First-principles data

r2SCAN meta-GGA run on Si-I, substitutional Rh impurity (RhSi) finished: nearest-neighbour Rh–Si distance, charge state -1 = 2.27 Å, rhodium displacement from the lattice site in the -1 charge state = 0.29 Å